{"compound": "diffusion of the Ta vacancy along the (10-11) twin boundary in WC-type TaN", "method": "RPBE", "remark": "not checked against measurements", "defect formation energy at the boundary minus that of the same defect in bulk TaN [eV]": -1.06}